First-principles data

At the HSE06-D3(BJ)//r2SCAN+rVV10 level, the etch step (*Ge)GeCl3 + *Ge-Cl → *Ge-*Ge + GeCl4(g), where the two that stay were already bonded before the step (GeCl4 leaving, with a neighbour's Cl; once the site has reacted with 2 Cl2) on Ge(100)-(2×1), with one Cl on each dimer atom (1.28 nm² cell) (remark: r2SCAN+rVV10 missed its lab check on barriers; includes a rearrangement after desorption; includes the strain of a crowded layer) shows an E_a,overall (largest rise from any state to a later one, incl. desorption) of 0.53 eV.

At the LAK ΔSCF on r2SCAN geometries level, a metal with a share of the trapped electrons at an O vacancy holding one H (charge -1; with two electrons trapped on metals) in amorphous indium gallium zinc oxide with an atomic ratio of In:Ga:Zn = 1:3:6 (remark: not checked against measurements; a learned potential made the glass; without the cell's charged background, about 0.2 eV higher per unit of positive charge; some sites may ionize in a larger cell; some sites aren't minima in HSE06; some sites include a lasting rearrangement of the glass; most sites are probably less stable than at charge +1) shows a Ga 2p XPS binding-energy shift from the element's average in the defect-free film (mean over 7 Ga-occupied sites) of -0.51 eV, a Ga 2p binding energy minus its mean value in the defect-free film (minimum over 7 Ga sites) of -0.80 eV and an E_b(Ga 2p, highest of 7 Ga sites) − E_b(Ga 2p, defect-free film mean) of -0.22 eV.

At the BEEF-vdW on rev-vdW-DF2 geometries level, an ordered monolayer of the carboxylic acid C19H38O2 (R-COOH → RCOO* + ½ H2, R = octadecyl) on bare (100)-oriented copper surface (grafting density 3.94 molecules/nm², 1 per simulation cell) (remark: this kind of calculation missed its lab check; such changes were mostly too negative) shows a work function change upon coating of -0.70 eV.

According to rev-vdW-DF2, the reaction CoCp2* → Co(cyclo[CCHCHCHCH])(Cp)* + H* on Co/Si-terminated CoSi(100) has a C-H bond length in the transition state (breaking bond) of 1.55 angstrom, a TS imaginary mode frequency with a frozen slab (absolute value) of 668 cm^-1, a net charge on the adsorbate at the saddle point (Bader partitioning) of 0.26 e and a ZPE correction to E_a,fwd of -0.11 eV.

At the LAK on r2SCAN geometries level, an In atom (bonded to 5 O; 3.41 Å from the defect) at an O vacancy (charge +2; the missing O was bonded to 2 In and 1 Ga; nearest metals Ga at 2.2 Å, In at 2.5 Å, In at 2.6 Å, Ga at 3.1 Å and In at 3.4 Å) in amorphous indium gallium zinc oxide with an atomic ratio of In:Ga:Zn = 1:4:1 (remark: such values missed their lab check, which had only other elements; a learned potential made the glass; the sign means little, as η is near 1) shows a ¹¹⁵In NMR quadrupolar coupling parameter C_Q of -162 MHz.

At the r2SCAN+rVV10 level, the band of the C-C stretch of CH bonded to two C (mixed with the bend of CH bonded to two C; the 2nd highest in wavenumber of 4 such; one mode per cell) at the reacting site after the step O-H* + SiPh(OMe)3 → O-SiPh(OMe)2* + MeOH on amorphous SiO₂ with 4.1 OH/nm² (in-plane cell area of 1.5 nm²) (remark: one small patch, and a learned potential made the glass; the product may have lower forms) shows an average bond length for the stretching mode of 1.394 angstrom, a longitudinal interatomic force constant (Cartesian IFC) of the bond of 31.9 eV/Å² and a fraction of the band's vibrational character from the assigned motion of 66 %.

According to a mean-field microkinetic model on optB88-vdW//rev-vdW-DF2 (worse than guessing on published processes), molybdenum thermal ALD on the Mo(321) surface by alternating MoCl₄ and H₂O pulses (doses: 10 Pa for 2 s then 100 Pa for 10 s, with 5 s purges) (remark: this model missed its lab check; every site acts as a step edge in the model; saturation is unsure, as dense layers rebuild the surface; no growth of Mo, with solid MoCl2 favoured; that may be false, as this functional puts deposition too far uphill) has a net GPC (Mo, 100 °C) of 0.00 atoms/nm², a net GPC (Mo, 200 °C) of 0.00 atoms/nm² and a net GPC (Mo, 300 °C) of 0.00 atoms/nm².

According to r2SCAN, Ca/Si co-substituted wurtzite AlN with cation-site fractions of 25% Ca and 25% Si (unstressed, disorder represented by a single Al₂₄Ca₁₂Si₁₂N₄₈ quasirandom cell) has a stiffened longitudinal acoustic velocity along c of 8.96 km/s.